At the r²SCAN+rVV10 level, initially clean InP(110) after adsorption of 16.3 H atoms per nm² (in-plane supercell area: 1.47 nm2) (remark: a rebuilt layer, which a real surface needn't reach) shows a number of broken back bonds in the cell of 12.
At the r²SCAN on PBEsol geometries level, hydrogen atoms inserted at random interstitial positions in NiAl in Pm3̄m (N_defects/N_sites = 2.8/100) shows a rough share of the projected density of states at the Fermi level (on Ni) of 91 %, a rough share of the projected density of states at the Fermi level (on Al) of 9 % and a rough share of the projected density of states at the Fermi level (on H) of 0.0 %.
According to rev-vdW-DF2, Al(CH3)ClI adsorbed on Al-terminated γ-TiAl(110) (remark: some starts fell apart, so it may be short-lived) has a shortest bond from adsorbate Al to surface Ti of 2.79 Å, a shortest bond from adsorbate Al to surface Al of 2.91 Å, a shortest bond from adsorbate Cl to surface Al of 2.33 Å, a shortest bond from adsorbate I to surface Al of 2.71 Å, a Al-C bond length within the adsorbate of 1.98 Å and a C-H bond length within the adsorbate of 1.10 Å.
According to r2SCAN, polar orthorhombic (Pca21) HfO2 with uncompensated vacancies on 3.12% of the O sites ((001) film at 0% biaxial strain, Hf32O62 cell, single domain, axis 1 the long one and 3 along the polarization as counted from fluorite) (remark: not checked against measurements) has an elastic constant C44 of 96 GPa, an elastic constant C55 of 93 GPa and an elastic constant C66 of 136 GPa.
At the RPBE ΔSCF on r²SCAN+rVV10 geometries level, an O atom (in C8H10O2Ru; bonded to C, and to Ru of the surface; one of 2 alike) of reacted tricarbonyl(2,3-dimethylbutadiene)ruthenium (split into C8H10O2Ru (on Al and Ru) and CO (on Ru)) on bare RuAl(110) (coverage 1.00 per nm²) (remark: not checked against measurements; other products may be lower) shows a core-level O 1s binding-energy shift (relative to O bonded to C in gaseous Ru(dmbd)(CO)3, after adding the adsorbate-free surface's work function) of -3.67 eV.
According to HSE06 (partly with r²SCAN force constants) + T-matrix and Boltzmann transport, Mn on Si's site in diamond cubic Si in Fd-3m (neutral, 3 unpaired electrons, 1e20 defects/cm³) (remark: the same calculation in r2SCAN missed its lab check; leaves out scattering by the defect's spin or reorientation; rough, as its electronic state depends on the k-points) has a mean phonon-defect scattering rate from the force-constant change alone (1 THz) of 4.7 ns⁻¹, a mean phonon-defect scattering rate from the force-constant change alone (1.5 THz) of 66 ns⁻¹, a mean phonon-defect scattering rate from the force-constant change alone (2 THz) of 680 ns⁻¹, a mean phonon-defect scattering rate from the force-constant change alone (3 THz) of 270 ns⁻¹, a mean phonon-defect scattering rate from the force-constant change alone (4 THz) of 170 ns⁻¹ and a mean phonon-defect scattering rate from the force-constant change alone (6 THz) of 130 ns⁻¹.
At the r2SCAN level, an In atom (bonded to 6 O; 2.63 Å from the defect) at interstitial H (charge -1; as a hydroxyl; nearest metals Ga at 2.5 Å, In at 2.6 Å, In at 2.7 Å, Ga at 2.8 Å and In at 3.1 Å) in amorphous In-Ga-Zn oxide (In:Ga:Zn = 4:1:1) (remark: not checked against measurements; a learned potential made the glass; metals trap two of the electrons, and in HSE06 such forms are almost never as stable as charge +1; includes a lasting rearrangement of the glass; without the cell's charged background, about 0.2 eV higher per unit of positive charge; with the core hole its sign may differ) shows an initial-state In 1s binding-energy shift (relative to its element's mean in the defect-free film) of -0.43 eV and an initial-state In 1s binding-energy shift (relative to the same atom without the defect) of -0.02 eV.
According to transition-state theory on r²SCAN+rVV10, the reaction [C5H13O2Si]* + HfCp(NMe2)3 → NMe2* + [C5H13O2Si]Hf(C5H5)(NMe2)2* (HfCp(NMe2)3 = (cyclopentadienyl)tris(dimethylamido)hafnium) at a full inhibitor layer of trimethoxy(propyl)silane (bound by Si(nPr)(OMe)3 + H* → SiC5H13O2* + CH4O; 2.5 per nm²) on amorphous HfO2 with 6.7 OH per nm² (1.19 nm² cell, gas at 10 Pa) (remark: not checked against measurements; from a constrained structure, not a true saddle; one patch of a glass that a learned potential made; the final products' energy is unknown; with estimated vibrations) has a log10 of the net rate per site in s⁻¹, ignoring competing reactions (150 °C) of -34.6, a log10 of the net rate per site in s⁻¹, ignoring competing reactions (250 °C) of -29.3 and a log10 of the net rate per site in s⁻¹, ignoring competing reactions (350 °C) of -25.8.
At the RPBE//rev-vdW-DF2 level, the reaction Ti(N(CH3)2)2(NH3)Cl* → Ti(N(CH3)2)2(NH2)Cl* + H* on N/Ti-terminated TiN(100) (remark: this method puts whole depositions too far uphill) shows a reaction energy (each species adsorbed separately) of -0.38 eV.
At the r²SCAN+rVV10//rev-vdW-DF2 level, the reaction N(CH3)3* → CH3N(CH2)CH3* + H* on Co(0001) (remark: the same calculation in rev-vdW-DF2 missed its lab check) shows an activation barrier from the adsorbed reactant of 0.97 eV and an energy of the transition state relative to the gas-phase reactant of -0.24 eV.
According to r2SCAN, interstitial As in 3C-SiC in F-43m (remark: the guest may have taken a host atom's site) has a distance from the As atom to its nearest neighbour, C (charge +5) of 1.91 Å, a distance from the As atom to its nearest neighbour, Si (charge +2) of 2.18 Å and a distance from the As atom to its nearest neighbour, Si (charge +1) of 2.21 Å.
According to r2SCAN, brittle cleavage parallel to the (210) crystallographic plane of NaCl in Fm3̄m (both surfaces Na–Cl terminated, initial interplanar distance 1.25 Å at the cleavage plane) has a rigid separation energy (at a rigid opening of 0.15 Å) of 0.020 J/m², a rigid separation energy (at a rigid opening of 0.3 Å) of 0.065 J/m², a rigid separation energy (at a rigid opening of 0.45 Å) of 0.123 J/m², a rigid separation energy (at a rigid opening of 0.56 Å) of 0.168 J/m², a rigid separation energy (at a rigid opening of 0.6 Å) of 0.185 J/m² and a rigid separation energy (at a rigid opening of 0.8 Å) of 0.268 J/m².
According to r²SCAN + Boltzmann transport with a constant mean free path, ZrPd₂ in I4/mmm (crystal structure from r2SCAN) (remark: not checked against measurements; the lattice has imaginary phonons at 295 K in one or more functionals) has a transverse orbital magnetoresistance Δρ/ρ (averaged over three axes, with field times mean free path at 100 T nm) of 1.1 %, a transverse orbital magnetoresistance Δρ/ρ (averaged over three axes, with field times mean free path at 1000 T nm) of 34 %, a longitudinal orbital magnetoresistance Δρ/ρ (averaged over three axes, with field times mean free path at 100 T nm) of 0.41 % and a longitudinal orbital magnetoresistance Δρ/ρ (averaged over three axes, with field times mean free path at 1000 T nm) of 17 %.
At the rev-vdW-DF2 level, hydrogenation of the surface acac ligand to Hacac* by CH₃OH*, leaving CH₃O*, on Pt(111) (Hacac: acetylacetone (enol), acac: acetylacetonate) (remark: this method missed its lab check; the top lies below the separated reactants or products) shows an activation barrier from the separately adsorbed reactants of 0.19 eV.
At the harmonic transition-state theory on optB88-vdW//rev-vdW-DF2 level, the reaction NbH3Cp2* → NbH2Cp2* + H* on Si-terminated NbSi2(10-12) (remark: the same calculation in rev-vdW-DF2 missed its lab check on barriers; the surface itself rearranges) shows a log10 of the forward rate constant in s⁻¹ (200 °C) of 8.8, a log10 of the forward rate constant in s⁻¹ (300 °C) of 9.4, a log10 of the forward rate constant in s⁻¹ (400 °C) of 9.9, a log10 of the backward rate constant in s⁻¹ (300 °C, per site at unit coverages) of 0.8 and a log10 of the reaction probability per collision from the gas (300 °C) of 0.0.
According to PBE0-D3(BJ) on r²SCAN+rVV10 geometries, one H2 molecule in amorphous ZrO2 (at one cell's bottleneck, centred 1.32 Å from the nearest atom of the undisturbed glass, closest contact H to O 1.65 Å) (remark: not checked against measurements; a learned potential made the glass; bonds of the glass change; for the intact gas, which may also react with the glass; the gas reacts beyond the saddle; a lower path may be missing) has a barrier to permeation (highest point of the easiest path through the glass, relative to the free gas) of 2.23 eV and a barrier to diffusion (highest point of the easiest path through the glass, relative to the lowest site) of 2.21 eV.
According to r²SCAN+rVV10, the reaction MoCp2H2 → MoH(C5H5)2* + H* (MoCp2H2 = bis(cyclopentadienyl)dihydridomolybdenum) on amorphous MoO3 with 4.1 OH per nm² (a model of molybdenum's native oxide) (1.46 nm² cell) (remark: this method missed its lab check on barriers; one patch of a glass that a learned potential made; the path was followed in a higher electronic state) has an activation barrier (from the adsorbed state) of 1.35 eV and a transition-state energy (relative to the separated reactants) of -0.76 eV.
According to optB88-vdW//r²SCAN+rVV10, the reaction [C5H7O2]* + HfCp2Me2 → Me* + [C5H7O2]Hf(C5H5)2Me* (HfCp2Me2 = bis(cyclopentadienyl)dimethylhafnium) at a full inhibitor layer of acetylacetone (enol) (bound by Hacac → C5H7O2* + ½ H2; 2.7 per nm²) on clean (110) facet of W (1.48 nm² periodic slab model) (remark: not checked against measurements; an unconfirmed saddle) has a transition-state energy (relative to the separated reactants) of 1.58 eV and an activation barrier (from the adsorbed state) of 2.38 eV.
At the a collision-limit estimate on ωB97M(2)//PBE0-D3(BJ) level, the gas-phase reaction B(CH2tBu)Cl2 → BCl2 + CH2tBu (remark: not checked against measurements) shows a log10 of an upper bound on the high-pressure rate constant in s⁻¹ (200 °C) of -27.8, a log10 of an upper bound on the high-pressure rate constant in s⁻¹ (300 °C) of -19.4 and a log10 of an upper bound on the high-pressure rate constant in s⁻¹ (400 °C) of -13.5.
At the rev-vdW-DF2 level, atomic F on the Si-terminated tetragonal MoSi2(112) surface (fluorine in the energetically favored site, area density 1.2 nm⁻²) shows a largest displacement of a host atom of 0.12 Å and a strain energy of the host lattice of 0.05 eV.
At the r²SCAN with HSE06 band edges level, lanthanum at the yttrium position (La_Y) in YAG (Y₃Al₅O₁₂) in Ia3̄d (remark: a charge may not be stable; the carriers may be the host's own) shows a lowest stable charge of -1 e.
At the HSE06 level, Li on Zn's site next to a vacancy of O in wurtzite ZnO in P63mc (in its lowest form at each charge) (remark: not checked against measurements) shows a transition level above valence band (+1/-1) of 2.32 eV, a pressure coefficient of the transition level's height above the valence band (+1/-1) of -55 meV/GPa and a pressure coefficient of the transition level's depth below the conduction band (+1/-1) of 71 meV/GPa.
At the PBEsol on rescaled r²SCAN geometries level, a free-standing 0.65 nm thick (11-20) film of Pd2Si in P-62m (10 atomic layers, unlike faces with the top one Pd-terminated and cut 0.44 Å above the next Pd layer, 300 K, current along [1-100]) (remark: not checked against measurements) shows a ballistic conductance per width (Fermi level shifted by -0.2 eV) of 4.08 G₀/nm, a ballistic conductance per width (Fermi level shifted by -0.1 eV) of 4.10 G₀/nm, a ballistic conductance per width (Fermi level shifted by +0.1 eV) of 3.13 G₀/nm and a ballistic conductance per width (Fermi level shifted by +0.2 eV) of 2.64 G₀/nm.
At the rev-vdW-DF2//r²SCAN+rVV10 level, the removal of one surface atom as H2O(g) on restructured a-SiO₂ terminated by free OH after adsorption of 2.8 HCl molecules per nm² (in-plane supercell area: 1.45 nm2) (remark: not checked against measurements; a rebuilt layer, which a real surface needn't reach; an upper bound; one patch of a glass that a learned potential made) shows a removal energy (at the easiest site found, with any ligands taken from the surface) of 0.68 eV.
At the r²SCAN with semicore states level, the 24 Ga atoms in amorphous InGaZnO₄ quenched at 270 K/ps (pristine, quenched model 6) (remark: such values missed their lab check; a learned potential made the glass) shows a mean size of the quadrupole coupling C_Q of ⁷¹Ga (over all) of 17.9 MHz, a mean size of the quadrupole coupling C_Q of ⁷¹Ga (over the 18 bonded to 4 O) of 18.9 MHz and a mean size of the quadrupole coupling C_Q of ⁷¹Ga (over the 5 bonded to 5 O) of 16.8 MHz.
At the ωB97M-V//ωB97X-D3(BJ) level, the gas-phase dissociative electron attachment e⁻ + GaH2Ph → GaHPh⁻ + H (remark: not checked against measurements) shows a thermochemical threshold energy at 0 K of 2.09 eV.
According to r²SCAN-D4//ωB97X-D3(BJ), the gas-phase ion-pair formation e⁻ + RuEt(CO) → RuEt⁻ + CO⁺ + e⁻ (remark: not checked against measurements) has a thermochemical threshold energy at 0 K of 15.81 eV.
At the ωB97M-V/SMD//B3LYP-D4 level, the aqueous cleavage of the Si-O bond of SiF3-OSi(OSiH3)3 (a cluster model of SiO2) by F⁻ (3 further explicit waters, etchant at 1 mol/L, associative path) (remark: this method missed its lab check) shows a Gibbs energy barrier at 25 °C (largest rise from the reactants or any minimum reached first) of 40.1 kJ/mol and a log10 of the Eyring rate per bond in s⁻¹ (25 °C, 1 mol/L of etchant) of 5.8.
At the LAK on r²SCAN geometries level, B-doped Si₃Ge (P-4m2, 2.08% of Si sites substituted, 7.5×10²⁰ cm⁻³) (ordered alloy, periodic array of neutral dopants, site beside 4 Si, at the undoped r2SCAN lattice, site symmetry -42m, no spin-orbit coupling) (remark: not checked against measurements; another form is close in energy, and other methods may prefer it) shows an energy of the conduction valley at 0.33 of the way from Γ to Z relative to the band edge (undoped host) of 0.156 eV and a change on doping in the energy of the conduction valley at 0.33 of the way from Γ to Z relative to the band edge of 0.033 eV.
According to DD-PBE0, N on O's site in amorphous In-Ga-Zn oxide (In:Ga:Zn = 1:2:1) (at an O site originally bonded to Ga at 1.85 Å, Ga at 1.86 Å, In at 2.22 Å, Fermi level at the conduction band minimum, against ½N2 and ½O2) (remark: a learned potential made the glass; not checked against measurements, and a related check on crystals missed; a single hole may be bound too weakly; one site in one model) has a formation energy (charge 0) of 4.61 eV.
At the r2SCAN level, an O atom (neighbours Zn at 1.83 Å (which has 3 O), Ga at 1.85 Å (4 O), In at 2.30 Å (5 O); 2.68 Å from the defect) at an O vacancy (charge +1; the missing O was bonded to 2 In and 2 Zn; nearest metals In at 1.9 Å, In at 2.3 Å, Zn at 2.3 Å, Zn at 2.4 Å and Zn at 3.4 Å) in amorphous In-Ga-Zn oxide (In:Ga:Zn = 1:3:2) (remark: not checked against measurements; a learned potential made the glass; this form is never the stable one in HSE06) shows an isotropic ¹⁷O hyperfine coupling of -119 MHz, a principal ¹⁷O hyperfine value (smallest in size) of -112 MHz, a principal ¹⁷O hyperfine value (middle in size) of -113 MHz and a principal ¹⁷O hyperfine value (largest in size) of -132 MHz.
At the DD-r²SCAN level, sulfur at the oxygen position (S_O) in alpha-Al₂O₃ (μ_tot(q = +3) = 1 μB, μ_tot(q = +2) = 0 μB, q = +3 in a metastable atomic configuration) (remark: one charge is never the lowest (negative U)) shows a transition level above valence band (+3/+2) of 1.42 eV and a transition level below conduction band (+3/+2) of 8.73 eV.